DFT results

| Formula | Symmetry | Case | Functional | Remark | Result |
|---|---|---|---|---|---|
| CsClF6 | R-3 | +0.8% biaxial strain in the (0001) plane | optB88-vdW | - | mean atomic volume 17 Å³/atom |
| La₃YO | Pm3̄m | - | BEEF-vdW | - | formation energy per atom -1.2 eV per atom |
| Sc₂Sn₂O₇ | C2/m | - | MACE-MPA-0 (machine-learned potential) | - | ΘD (elastic) 386.4 K |
| YInN2 | I41/amd | - | DFT-PBEsol | - | hole effective mass (harmonic mean over directions) 0.625 m0; GH 97.72 GPa; E_VRH 245.7 GPa; stiffness matrix element C11 272.2 GPa; stiffness matrix element C12 87.29 GPa |
| MgCdZn₃O₅ | Imm2 | - | DFT-PBEsol | - | calculated band gap 0.6 eV |
| Mg2Pb2Se3Te | Cm | - | r2SCAN+SOC | - | mean atomic volume 27 Å³/atom |
| zinc tin trioxide | R32 | - | rigid-ion Morse (force field) | - | bulk elastic modulus 160 GPa |
| GaGeO₃ | P3̄1m | -3.6% uniaxial deformation along [112̄0], cell otherwise fixed | HSE06+BSE | - | refractive index n at 589 nm with electron-hole interaction 1.942 |
| FePdCu₂ | P4mm | +2% uniaxial deformation along [100], cell otherwise fixed | DFT-r2SCAN | without LO-TO splitting | highest optical phonon frequency at Γ 244 cm-1 |
| PdHgS₂ | P3m1 | constrained to the PtHgS₂ lattice | DFT-PBEsol | - | ⟨dNN⟩ 2.596 Å; average of the 6 shortest interatomic distances from the Pd site 2.379 Å |
| Sc3N2 | P-3m1 | +1.5% biaxial strain in the (0001) plane | DFT-PBEsol | without LO-TO splitting | highest optical phonon frequency at Γ 525 cm-1 |
| VW3N4 | Amm2 | - | PET-OMAD-S (machine-learned potential) | - | GH 146.8 GPa; E_VRH 386.8 GPa; Poisson's ratio (Hill) 0.317; polycrystalline longitudinal sound velocity 6.237 km s⁻¹; transverse elastic wave velocity in the polycrystal 3.228 km s⁻¹; ΘD (elastic) 504.5 K |